First-principles data

MgCaBaP2 [No. 36] by HSE06 → ΔEf -1.20 eV atom⁻¹
CeO [No. 225] by r²SCAN+rVV10 → ΔEf -3.13 eV atom⁻¹
Bi3Ba6O2 [No. 139] by r²SCAN+rVV10 → ΔEf -1.77 eV atom⁻¹
Ba3Ge2B6O16 [No. 2] by r²SCAN+rVV10 → ΔEf -2.74 eV atom⁻¹
Y9Ga5S21 [R3] by HSE06 → ΔEf -1.76 eV atom⁻¹
Ca4InO5 [I4/m] by PBEsol → ΔEf -2.62 eV atom⁻¹
ilmenite-type NbLiO3 by optB86b-vdW → ΔEf -2.71 eV atom⁻¹ [expt.: NbLiO3 (hexagonal, R3c): formation enthalpy -1365.2 kJ/mol, or -2.8299 eV/atom (298 K)]
MgZn4Te5 [P3m1] by r2SCAN → ΔEf -0.65 eV atom⁻¹